{"compound": "rutile SnO2", "system": "O-site N complexed with Sn-site Zn, charge -2, spin 1/2, about C2v symmetry, nucleus: Zn with 1 N at 2.06 Å and 5 O at 2.06 to 2.14 Å, part of the defect, 2.06 Å from the atom with the most spin", "method": "HSE06 hybrid DFT", "remark": "the isotropic part lacks core polarization", "a_iso(⁶⁷Zn) [MHz]": -18.8, "axial component (A∥ − A_iso)/2 of the ⁶⁷Zn hyperfine tensor [MHz]": -0.73}
{"compound": "h-BN", "system": "B-site C complexed with a B vacancy defect, at the measured lattice, charge -1, spin 1/2, about Cs symmetry, nucleus: N with 3 B at 1.44 to 1.50 Å, 2.47 Å from the atom with the most spin", "method": "r²SCAN on HSE06 geometries", "remark": "in a test radical the isotropic part was over 25% off the all-electron value", "a_iso(¹⁴N) [MHz]": 9.76, "nitrogen-14 anisotropic hyperfine parameter (A∥ − a)/2 [MHz]": 1.39}
{"compound": "Cl on O's site in amorphous Ga-Zn oxide (Ga:Zn = 5:1)", "method": "HSE06 hybrid DFT", "remark": "a learned potential made the glass; not checked against measurements; the sites that gave a value needn't be typical", "SD over sites of the energy of incorporation from ½Cl2 into an existing oxygen vacancy (charge +2 before, +1 after, Fermi level at the conduction band edge) [eV]": 0.71}
{"compound": "clean (010) face of orthorhombic NiSi (Pnma, shortest axis b)", "system": "surface Ni atom (bonded to 4 Si, and to Cl of the adsorbate; 0.1 Å above the adsorbate-free surface's top heavy atom) beside intact adsorbed WCl5, areal coverage of 0.89 per square nanometer", "method": "RPBE ΔSCF on r²SCAN+rVV10 geometries", "remark": "its lab check passed, but had no case like this; the thin slab distorts; the surface is metastable, as it has a lower form; at best metastable, as a reacted form is lower", "ΔBE(Ni 2p3/2) vs. the substrate peak [eV]": -0.87}